DFT results

Calculations on AlCuAu (space group Ama2, orthorhombic) with LDA (VWN) yield a density of states within about 0.2 eV of the Fermi level of 0.271 states/eV per atom.